First-principles data

[PBEsol on r2SCAN geometries] SiC (silicon carbide) (F-43m, no. 216), intrinsic stacking fault (ISF) on (111), 10×10²⁰ e⁻/cm³ in the conduction band (remark: not checked against measurements): fault energy = 59.2 mJ/m²